- cubic Heusler Mn3Ga: GGA-PBEsol (remark: not the ground state) formation energy 0.0 eV per atom